Computed values

According to HSE06 hybrid DFT, HgGa$_{2}$Si$_{2}$Se$_{2}$ (space group R$\bar{3}$m) has a least vertical distance from the electrons' band to the next, near its edge, in HSE06, up to 5 eV of 0.31 eV and a limited density-of-states mass of the electrons in HSE06 of 0.35 mₑ.